crystal & symmetry & theory & cohesive energy [eV/atom] & experiment \\
\hline
tetragonal Na$_2$SrSiO$_4$ & I-42m, tetragonal & AFQMC & 5.160 & - \\
InAlBP3 & Cm & AFQMC & 4.137 & - \\
tetragonal KRbAl$_2$O$_4$ & I-4, tetragonal & AFQMC & 5.318 & - \\
tetragonal Al$_2$SiSe & I-42d, tetragonal & AFQMC & 4.016 & - \\
w-BN & P6$_3$mc, hexagonal & AFQMC & 6.769 & BN (zincblende, F-43m): cohesive energy = 6.7 eV per atom \\
monoclinic B$_2$AlInPAs$_3$ & Cm, monoclinic & AFQMC & 3.867 & - \\
CuAlS2 & P-4m2 & AFQMC & 4.321 & - \\
tetragonal Tl$_2$SeBr$_6$ & I4/m, tetragonal & AFQMC & 2.287 & - \\
monoclinic SrCaO$_4$ & C2, monoclinic & AFQMC & 4.529 & - \\
trigonal Ca$_2$MgO$_3$ & P-3m1, trigonal & AFQMC & 5.309 & - \\
rhombohedral KHF$_2$ & R-3m, rhombohedral & AFQMC & 3.655 & - \\
rhombohedral MgSiO$_3$ & R32, rhombohedral & AFQMC & 5.841 & - \\